[RPBE on rescaled r2SCAN geometries] HfC (Fm-3m), B trapped at a vacancy of C, B next to 6 Hf (remark: not checked against measurements): vacancy trapping energy of interstitial boron neglecting zero-point energy (positive when trapping is favorable) = 2.68 eV, Eb(B–vacancy) for interstitial B (positive = bound, incl. r²SCAN ZPE) = 2.69 eV